Calculated properties

Q: What does RPBE on rescaled r2SCAN geometries give for migration of the carbon interstitial in Ta₂N (space group P-31m, #162) (at rest C takes a site of N and pushes that atom out) (remark: not checked against measurements; the lowest interstitial has a host atom off its site, which may take a high barrier to reach; in the undisturbed crystal it would dissolve less, bind to vacancies more strongly and perhaps move faster; reaching this path from the most stable site may cost more)?
A: The migration barrier for diffusion in three dimensions (without zero-point energy) is 3.57 eV and the migration barrier for diffusion in three dimensions (with zero-point energy from r2SCAN) is 3.53 eV.

Task: estimate the RPBE on r2SCAN+rVV10 geometries result for a wurtzite-phase Al₀.₈₆B₀.₁₄N(0001) layer between two platinum (111) contacts held at the same potential (8 cation planes thick, ordered alloy with zigzag chains of the rarer cation, fcc Pt strained to fit the film, abrupt single-domain model) (remark: the same calculation in r2SCAN+rVV10 missed its lab check; an electrode reconstructed; includes any change in the interface's bonding).
Answer: change in the electron barrier on polarization switching (pointing away from the electrode minus toward it) 0.03 eV

Task: estimate the result of a mean-field microkinetic model on RPBE//rev-vdW-DF2 (worse than guessing on published processes) for Rh thermal ALD on Rh(100) with Rh(CH₂CHCH₂)₃ as the precursor and H₂O as the co-reactant (doses: 10 Pa for 2 s then 100 Pa for 10 s, with 5 s purges) (remark: this model missed its lab check; the precursor already loosens a ligand as it lands; the model has no sink for the precursor's carbon, so any that stays limits growth; no sign that the precursor is stable; saturation is unsure, as dense layers rebuild the surface).
Answer: highest temperature of the ALD window (scanned from 50 to 400 °C) 400 °C

Q: What does rev-vdW-DF2 give for I loss from SiH₂I₂* to give SiH₂I* and I* on the Si-terminated (112) facet of tetragonal-phase WSi₂ already carrying 12.9 O adatoms per nm² (1.24 nm² cell) (remark: this method missed its lab check on clean surfaces' barriers; the surface itself rearranges; may include a further rebuilding of the surface; only an estimate, as no saddle converged; it binds differently on the clean surface)?
A: The energy of the transition state less that on the clean surface, both relative to the gas is 1.31 eV.

Task: estimate the r2SCAN on HSE06 geometries result for Ga on Mg's site next to Na on Mg's site in MgO (space group Fm-3m) (charge -1, spin 1/2, about C2v symmetry, nucleus: O with 4 Mg at 2.02 to 2.12 Å, 1 Ga at 2.09 Å and 1 Na at 2.23 Å, 2.09 Å from the atom with the most spin, mean of 2 alike) (remark: this charge is never the stable one; in a test radical the isotropic part was over 25% off the all-electron value).
Answer: isotropic ¹⁷O hyperfine coupling a -113 MHz and axial ¹⁷O hyperfine coupling b (A∥ = a + 2b) -10.5 MHz

Q: What does HSE06 give for a substitutional tin impurity at the indium site adjacent to an oxygen vacancy defect (SnIn–VO) in bixbyite In₂O₃ (space group Ia-3, #206) (on the In site with 6 O neighbours at a mean 2.19 Å, net spin 1 μB at charge +2 and 0 μB at charge +1) (remark: one charge is never the lowest (negative U); the pair isn't bound at some charges; such energies were too low in their lab check)?
A: The vertical photoionization energy (electron release from charge +1) is 1.40 eV.

Q: What does HSE06-D3//r2SCAN+rVV10 give for RuCp2 adsorbed on hydroxylated α-Al2O3(1-102), with 4.1 terminal OH and 4.1 bridging OH per nm² (coverage 0.82 per nm², intact) (remark: not checked against measurements)?
A: The adsorption energy (negative if bound) is -0.90 eV.

Q: What does transition-state theory on HSE06-D3(BJ)//r2SCAN+rVV10 with a ωB97M-V cluster correction give for the reaction O-MoCl4* + H2O2 → O-MoCl3(OOH)* + HCl (co-reactant's ligand exchange; following O-H* + MoCl5 → O-MoCl4* + HCl; the grafted Mo is bonded to one O of the surface) on α-cristobalite SiO2(101) with 4.9 single silanols per nm² (1.63 nm² cell) (remark: r2SCAN+rVV10 missed its lab check on barriers; a lower path may exist; the products lie above the transition state; the saddle may be that of another motion)?
A: The log10 of the rate constant of crossing the barrier in s⁻¹ (from the adsorbed state, 300 °C) is 6.2 and the log10 of the rate constant of crossing the barrier in s⁻¹ (from the adsorbed state, 400 °C) is 7.4.

Task: estimate the PBEsol on r2SCAN geometries result for vacancy-mediated cadmium diffusion in Mo (space group Im-3m, #229) (on Mo's site, paired with a vacancy of Mo) (remark: the same calculation in r2SCAN missed its lab check on differences between solutes).
Answer: activation energy of diffusion with equilibrium vacancies 3.87 eV and activation energy of diffusion at a fixed vacancy concentration 0.89 eV

Q: What does r2SCAN give for an O atom (bonded to 1 In and 3 Zn; 2.75 Å from the defect) at interstitial H (charge -1; as a hydroxyl; nearest metals Zn at 2.3 Å, Zn at 2.4 Å, Zn at 2.4 Å, In at 2.7 Å and Zn at 2.8 Å) in amorphous In-Zn-O with In:Zn = 1:3 (remark: such values missed their lab check; a learned potential made the glass; it may ionize in a larger cell; metals trap two of the electrons, and in HSE06 such forms are almost never as stable as charge +1; includes a lasting rearrangement of the glass)?
A: The quadrupole coupling C_Q of ¹⁷O is -2.54 MHz and the field-gradient asymmetry η is 0.04.

Q: What does PBEsol + Landauer transport give for the H-doped Σ3 (111)[1-10] coherent twin grain boundary of fcc Ir (interstitial, 1.3 solute atoms per nm²) (remark: the same calculation in r2SCAN missed its lab check on pure metals' clean boundaries; the solute hardly binds there; the solute's site lies off the boundary plane; may not be converged)?
A: The specific resistance added to the clean boundary's is 0.0032 fΩ m², the specific resistance is 0.0997 fΩ m², the mean electron reflection probability is 16.0 % and the Landauer conductance per area is 1.608 ×10¹⁵ S/m².

Task: estimate the HSE06 on r2SCAN geometries result for a Zn atom (bonded to 4 O; 3.67 Å from the defect) at an O vacancy holding one H (charge +1; as H on metal; the missing O was bonded to 2 In and 1 Ga; nearest metals Ga at 2.0 Å, In at 2.3 Å, In at 2.7 Å, Zn at 3.7 Å and Ga at 3.8 Å) in amorphous multicomponent oxide with In, Ga and Zn cations in a mole ratio of 10:1:1 (remark: such values missed their lab check; a learned potential made the glass).
Answer: quadrupole coupling C_Q of ⁶⁷Zn -26.9 MHz

Q: What does B3LYP-D4/C-PCM give for the aqueous cleavage of the Si-C bond of SiF3-CH2SiH3 (a cluster model of SiC or SiCO) by OH⁻ with N(CH3)4⁺ (3 further explicit waters, etchant at 1 mol/L, its parts already together, associative path) (remark: this method missed its lab check)?
A: The Gibbs energy rise at 25 °C (between the two points that set ωB97M-V's barrier) is 153.9 kJ/mol.

Q: What does HSE06 ΔSCF on r2SCAN geometries give for a substitutional barium impurity at the hafnium site adjacent to a substitutional carbon impurity at the oxygen site (BaHf–CO) in monoclinic HfO₂ (space group P2₁/c, #14) (charge +2, on the O site with 3 Hf at 2.04 to 2.14 Å, atom: C with 2 O at 1.30 to 1.33 Å and 2 Hf at 2.39 to 2.65 Å, part of the defect) (remark: such values missed their lab check)?
A: The core-level C 1s binding-energy shift (relative to interstitial C at charge +4) is -2.94 eV.

Task: estimate the DD-PBE0 on HSE06 geometries result for As on Ge's site next to Si on Ge's site in rutile GeO2 (space group P42/mnm) (charge 0, spin 1/2, about C2v symmetry, nucleus: O with 1 Si at 1.78 Å, 1 Ge at 1.93 Å and 1 As at 1.95 Å, 1.95 Å from the atom with the most spin, mean of 2 alike) (remark: this charge is never the stable one).
Answer: isotropic ¹⁷O hyperfine coupling a -88.4 MHz, axial ¹⁷O hyperfine coupling b (A∥ = a + 2b) -17.3 MHz, quadrupole coupling eQVzz/h of ¹⁷O 7.83 MHz and net spin on the atom (in its Voronoi cell) 0.102 electrons

Q: What does ωB97M-V//ωB97X-D3(BJ) give for F + Ta(CH₃O)₅ → HF + Ta(CH₃O)₄(HCHO) (abstraction, gas phase)?
A: The Eckart tunneling factor at the highest transition state (100 °C) is 1, the Eckart tunneling factor at the highest transition state (200 °C) is 1, the Eckart tunneling factor at the highest transition state (300 °C) is 1 and the Eckart tunneling factor at the highest transition state (400 °C) is 1.

Task: estimate the PBEsol result for Ni3Al (space group Pm-3m) (L12 structure, in tension along [111], other stresses relaxed) (remark: past the first instability in PBEsol).
Answer: transverse strain (perpendicular to the load and to [1-10], at 27.5% tensile strain) -2.9 % and transverse strain (perpendicular to the load and to [1-10], at 30% tensile strain) -3.0 %

Q: What does r2SCAN give for a substitutional scandium impurity at the hafnium site adjacent to a substitutional titanium impurity at the hafnium site (ScHf–TiHf) in ordered Hf₀.₅Zr₀.₅O₂ (space group Pc, #7) (polar orthorhombic phase, Hf and Zr in alternate (001) planes, charge -1)?
A: The Bader charge of O (one atom 2.9 Å from the defect's centre) is -1.36 e, the Bader charge of O (one atom 3.0 Å from the defect's centre) is -1.33 e, the Bader charge of O (one atom 3.1 Å from the defect's centre) is -1.28 e, the Bader charge of Zr (one atom 3.3 Å from the defect's centre) is 2.66 e, the Bader charge of O (one atom 3.7 Å from the defect's centre) is -1.31 e and the Bader charge of O (one atom 3.8 Å from the defect's centre) is -1.33 e.

Q: What does r2SCAN give for an O atom (bonded to 1 In, 1 Ga and 1 Zn; to 1 Ga and 2 Zn without the defect; 2.56 Å from the defect) at an O vacancy holding two H (charge 0; as two H on metals; the missing O was bonded to 2 In, 1 Ga and 1 Zn; nearest metals In at 2.0 Å, In at 2.2 Å, Ga at 2.3 Å, Zn at 2.8 Å and Ga at 3.3 Å) in amorphous multicomponent oxide with In, Ga and Zn cations in a mole ratio of 3:1:2 (remark: such values missed their lab check; a learned potential made the glass; includes a lasting rearrangement of the glass)?
A: The quadrupole coupling C_Q of ¹⁷O is 4.49 MHz and the field-gradient asymmetry η is 0.71.

Task: estimate the r2SCAN on HSE06 geometries result for Cu on Y's site in cubic Y2O3 (space group Ia-3) (charge +1, spin 1/2, on the Y site with 6 O at a mean 2.28 Å, about C1 symmetry, nucleus: Cu with 4 O at 1.86 to 1.91 Å, part of the defect, 3.23 Å from the atom with the most spin) (remark: not checked against measurements).
Answer: quadrupole coupling eQVzz/h of ⁶³Cu 84.2 MHz

Q: What does ωB97M-V/SMD//B3LYP-D4 give for neutral Si–O bond hydrolysis in Si(OSiH₃)₂(OH)–OH (SiO₂ cluster model) in water (3 further explicit waters, in pure water, associative path) (remark: this method missed its lab check; the change with temperature is unreliable)?
A: The Gibbs energy barrier at 80 °C (largest rise from the reactants or any minimum reached first) is 101.2 kJ/mol, the log10 of the Eyring rate per bond in s⁻¹ (80 °C, in pure water) is -2.1, the Gibbs energy barrier at 160 °C (largest rise from the reactants or any minimum reached first) is 117.5 kJ/mol and the log10 of the Eyring rate per bond in s⁻¹ (160 °C, in pure water) is -1.2.

Q: What does BEEF-vdW on rev-vdW-DF2 geometries give for an ordered monolayer of the amine C18H39N (R-NH2 → RNH2*, R = octadecyl) on unmodified ruthenium (0001) (4.54 molecules per nm², 2 per cell) (remark: not checked against measurements)?
A: The reaction energy per molecule (from the uncoated surface and the gas, negative if favourable) is -1.66 eV and the work function of the uncoated surface is 5.23 eV.

Task: estimate the r2SCAN+rVV10 result for an O vacancy with 2 N in place of 2 O beside it near the interface of amorphous HfO2 on monolayer WS2 (1.1 Å into the amorphous HfO2 from interface 1) (remark: one site in one model; involves a charge at which two N have bonded as N2 or its anion; the defect moves or rebonds away from this site; includes a wider rearrangement of the stack; the same calculation in HSE06 missed its lab check).
Answer: transition level above valence band of monolayer WS2 (+6/+5) 0.85 eV and transition level above valence band of monolayer WS2 (+5/0) 1.03 eV

Task: estimate the r2SCAN+rVV10 with HSE06 band edges result for Pt on Mg's site in Mg3CdTe4 (space group P-43m) (an ordered alloy) (remark: spin-orbit coupling matters here, and is left out; less sure for a partly filled d or f shell; the host's gap may be too narrow).
Answer: transition level above valence band (+1/0) 0.68 eV, transition level below conduction band (+1/0) 2.08 eV, transition level above valence band (0/-1) 1.67 eV and transition level below conduction band (0/-1) 1.09 eV